First-principles data

With SevenNet-l3i5 (machine-learned potential), we obtain for the (010) facet of AlGaInP₃ (Imm2, #44) (6.0 Å thick layer) a surface energy of 0.76 J/m2.
With MACE-MPA-0 (machine-learned potential), we obtain for GaSbSe₂Te (R3m, #160) (remark: doubtful: it includes the strain energy of another functional's geometry) a formation energy of -0.28 eV/atom.